According to r²SCAN, neutral hydrogen in an interstitial position (H_i) in HfPtGe [P31m, No. 157] (27 atoms per supercell, pure elements as reference) has a formation energy E_f of 0.5 eV.
At the r²SCAN level, a substitutional cobalt impurity at the platinum site (Co_Pt) in Ba6PtNi [P-31c, No. 163] (1-in-4 replacement) shows a substitution energy E_sub of 3.7 eV.
According to optB86b-vdW, a neutral N vacancy (site 7 of 8) in YInAl6N8 [Pm] (32-atom cell, from the pure elements) (remark: doubtful: it includes the strain energy of another functional's geometry) has a formation energy E_f of 5.3 eV.
At the HISS level, a neutral tellurium antisite on the calcium site (Te_Ca) in CaY2Te3 [P-3m1, No. 164] (24-atom simulation cell) shows an electronic DOS in a window of about ±0.4 eV centered on the Fermi energy of 0.279 states/eV per atom.
At the r²SCAN level, SrCa3Rh(001) surface [P-1, No. 2] (7.0 Å slab) shows a WF of 2.6 eV.
According to SevenNet-0 (machine-learned potential), a neutral tin vacancy (V_Sn) (next to 1 As and 5 Sb) in Sn3Sb2As [I4/mmm, No. 139] (30 atoms per supercell, pure elements as reference) has a formation energy E_f of 0.7 eV.
According to MS-B86bl, Zr5Si3 [P-31m, No. 162] has an electronic DOS in a window of about ±0.4 eV centered on the Fermi energy of 0.496 states/eV per atom.
At the HSE06 level, a neutral Os vacancy in BaOs4Sb12 [Im-3] (34-atom cell) shows an electronic DOS in a window of about ±0.4 eV centered on the Fermi energy of 0.304 states/eV per atom.
According to MACE-MPA-0 (machine-learned potential), FeCoPtNi [R3m, No. 160] (remark: doubtful: the cell is unstable against strain in DFT) has a Voigt–Reuss–Hill shear modulus of 74.23 GPa, a modulus of elasticity (Hill average) of 197.0 GPa, an elastic stiffness c11 of 333.9 GPa, an elastic stiffness c12 of 143.0 GPa, an elastic stiffness c13 of 109.4 GPa and an elastic stiffness c33 of 321.5 GPa.
At the LDA level, ZrIBr [Cm] shows an atomic volume of 27 Å³/atom.
According to r²SCAN, a neutral Te interstitial in Cu6NbWTe8 [P-4m2] (32-atom cell, from the pure elements) has a formation energy E_f of 2.2 eV.
According to SevenNet-l3i5 (machine-learned potential), CaPdSeO6 [P312, No. 149] has an atomic volume of 13 Å³/atom.
According to GGA-PBEsol, Cu2CdO4 [I41/a, No. 88] has a K0 of 144 GPa.
At the BLYP level, Cu3SbSe4 [I-42m, No. 121] shows an electronic DOS in a window of about ±0.4 eV centered on the Fermi energy of 0.381 states/eV per atom.
According to HISS, Ba2OHI(100) surface [C2/m, No. 12] (18.2 Å slab) has a calculated direct band gap of 4.380 eV.
According to GGA-PBEsol, a substitutional arsenic impurity at the tellurium site (As_Te) (site 1 of 3) in Cd6STe5 [C222, No. 21] (1-in-20 replacement) has a substitution energy E_sub of 1.4 eV.